DFT results

Task: estimate the transition-state theory on r2SCAN+rVV10 result for bis(acetylacetonato)dioxomolybdenum adsorbed on clean TiN(100) (surface cell area 1.78 nm²) (remark: not checked against measurements; crowded by its periodic images; the adsorbed molecule has a nearly broken bond).
Answer: Arrhenius parameter E_a of molecular desorption at 250 °C 5.48 eV, log10 of the prefactor of molecular desorption in s⁻¹ at 250 °C 21.8, log10 k_des (k_des in s⁻¹) for desorption of the intact molecule at 150 °C -43.5, log10 k_des (k_des in s⁻¹) for desorption of the intact molecule at 250 °C -31.0, log10 k_des (k_des in s⁻¹) for desorption of the intact molecule at 350 °C -22.6 and log10 k_des (k_des in s⁻¹) for desorption of the intact molecule at 450 °C -16.5

Q: What does transition-state theory on rev-vdW-DF2//r2SCAN+rVV10 give for tetrakis(dimethylamido)hafnium adsorbed on a full inhibitor layer of (dimethylamino)trimethylsilane (bound by SiMe3(NMe2) → SiC3H9* + C2H6N*; 1.2 per nm²) on W(110), with half a layer of O in threefold hollows (2×1) (1.70 nm² cell) (remark: not checked against measurements; with estimated vibrations)?
A: The Arrhenius parameter E_a of molecular desorption at 250 °C is 0.64 eV, the log10 k_des (k_des in s⁻¹) for desorption of the intact molecule at 150 °C is 11.4 and the log10 k_des (k_des in s⁻¹) for desorption of the intact molecule at 250 °C is 12.9.

Q: What does transition-state theory on r2SCAN+rVV10 give for MoO2Cl2 adsorbed on a full inhibitor layer of (dimethylamino)trimethylsilane (bound by SiMe3(NMe2) → SiC3H9* + C2H6N*; 1.1 per nm²) on Ru(0001), with a quarter layer of O in hcp hollows (2×2) (1.76 nm² cell) (remark: not checked against measurements; the inhibitors move aside, over an unknown barrier; with estimated vibrations)?
A: The Arrhenius parameter E_a of molecular desorption at 400 °C is 1.63 eV, the log10 of the prefactor of molecular desorption in s⁻¹ at 400 °C is 17.2, the log10 k_des (k_des in s⁻¹) for desorption of the intact molecule at 250 °C is 1.5, the log10 k_des (k_des in s⁻¹) for desorption of the intact molecule at 400 °C is 5.0 and the log10 k_des (k_des in s⁻¹) for desorption of the intact molecule at 550 °C is 7.2.

Q: What does transition-state theory on r2SCAN+rVV10 give for HfCl4 adsorbed on a full inhibitor layer of aniline (bound by aniline → C6H6N* + ½ H2; 3.7 per nm²), less one molecule per cell, on clean (110) facet of Cu (surface cell area 1.08 nm²) (remark: not checked against measurements; with estimated vibrations)?
A: The Arrhenius parameter E_a of molecular desorption at 250 °C is 2.59 eV, the log10 of the prefactor of molecular desorption in s⁻¹ at 250 °C is 17.3, the log10 k_des (k_des in s⁻¹) for desorption of the intact molecule at 150 °C is -13.6, the log10 k_des (k_des in s⁻¹) for desorption of the intact molecule at 250 °C is -7.7 and the log10 k_des (k_des in s⁻¹) for desorption of the intact molecule at 350 °C is -3.7.

Q: What does transition-state theory on rev-vdW-DF2//r2SCAN+rVV10 give for (1-ethyl-1,4-cyclohexadiene)(ethylbenzene)ruthenium adsorbed on amorphous Al2O3 with 7.2 F per nm² (1.11 nm² cell) (remark: not checked against measurements; one patch of a glass that a learned potential made; the slab has a lower form)?
A: The Arrhenius parameter E_a of molecular desorption at 250 °C is 1.18 eV, the log10 k_des (k_des in s⁻¹) for desorption of the intact molecule at 150 °C is 4.8, the log10 k_des (k_des in s⁻¹) for desorption of the intact molecule at 250 °C is 7.5, the log10 k_des (k_des in s⁻¹) for desorption of the intact molecule at 350 °C is 9.4 and the log10 k_des (k_des in s⁻¹) for desorption of the intact molecule at 450 °C is 10.6.

Q: What does transition-state theory on HSE06-D3(BJ)//r2SCAN+rVV10 give for (cyclopentadienyl)tris(dimethylamido)hafnium adsorbed on amorphous HfO2 with 6.7 F per nm² (1.19 nm² cell) (remark: not checked against measurements; one patch of a glass that a learned potential made; the slab has a lower form)?
A: The Arrhenius parameter E_a of molecular desorption at 250 °C is 2.24 eV, the log10 k_des (k_des in s⁻¹) for desorption of the intact molecule at 150 °C is -3.7, the log10 k_des (k_des in s⁻¹) for desorption of the intact molecule at 250 °C is 1.5, the log10 k_des (k_des in s⁻¹) for desorption of the intact molecule at 350 °C is 4.9 and the log10 k_des (k_des in s⁻¹) for desorption of the intact molecule at 450 °C is 7.4.

Task: estimate the transition-state theory on rev-vdW-DF2//r2SCAN+rVV10 result for (ethylcyclopentadienyl)(pyrrolyl)ruthenium adsorbed on a full inhibitor layer of (dimethylamino)trimethylsilane (bound by SiMe3(NMe2) + H* → SiC3H9* + C2H7N; 2.8 per nm²), less one molecule per cell, on a-SiO2 (4.1 OH/nm²) (surface cell area 1.45 nm²) (remark: not checked against measurements; one patch of a glass that a learned potential made; the slab has a lower form; with estimated vibrations).
Answer: Arrhenius parameter E_a of molecular desorption at 250 °C 0.52 eV, log10 k_des (k_des in s⁻¹) for desorption of the intact molecule at 150 °C 11.7 and log10 k_des (k_des in s⁻¹) for desorption of the intact molecule at 250 °C 12.9